First-principles data

Calculations on B on Al's site next to a vacancy of Al in wurtzite AlN (P63mc) (charge -1, spin 1, about C1 symmetry, nucleus: N with 3 Al at 1.87 Å, 3.49 Å from the atom with the most spin) with PBEsol on HSE06 geometries yield an isotropic ¹⁴N hyperfine coupling a of 9.54 MHz, an axial ¹⁴N hyperfine coupling b (A∥ = a + 2b) of 13.2 MHz, a quadrupole coupling eQVzz/h of ¹⁴N of 3.60 MHz and a net spin on the atom (in its Voronoi cell) of 0.582 electrons.